[HSE06 hybrid DFT] α-quartz SiO2 (space group P3221), substitutional iridium on the silicon site (Ir_Si), charge -3, spin 1, about C1 symmetry, nucleus: O with 2 Si at 1.58 to 1.68 Å, 3.23 Å from the atom with the most spin (remark: the ground state is unsure): isotropic ¹⁷O HFCC = -8.03 MHz, anisotropic ¹⁷O hyperfine coupling constant b (A∥ = a + 2b) = -1.17 MHz, ¹⁷O quadrupole coupling constant = -5.28 MHz, ηQ = 0.20, net unpaired spin inside the atomic Voronoi polyhedron = 0.020 electrons, s-orbital spin population in the atom's PAW sphere = 0.002 electrons
[HISS] wurtzite GaN (space group P63mc), Pt on Ga's site, net spin 2 μB at charge +1 and 3 μB at charge 0 (remark: from an extrapolated curve; such barriers missed their lab check, and real ones can be far lower): classical barrier to hole trapping by the defect in charge state 0, from configuration-coordinate curves = 0.16 eV
[r²SCAN on r²SCAN+rVV10 geometries] fluorinated silica glass (SiOF) at 7 at.% F (simulated as Si36F8O68), one Ne atom, bottleneck site of one supercell, within a ring formed by 8 Si and 8 O atoms, centred 1.78 Å from the closest atom of the undistorted network, shortest contact Ne···F = 2.37 Å (remark: not checked against measurements; the glass is a bond-switching model; the top is approximate, as no saddle converged): overall permeation barrier along the optimal minimum-energy path (MEP) through the glass, referenced to the isolated gas species = 0.43 eV, diffusion activation energy ED (maximum along the most favourable pathway through the glass, measured from the most stable site) = 0.50 eV
[optB88-vdW//rev-vdW-DF2] conversion of adsorbed CCCHCCHO and adsorbed oxygen into adsorbed CCCHCCO and adsorbed OH on Cu(111) (remark: not checked against measurements): ΔE_rxn (species adsorbed separately) = -0.01 eV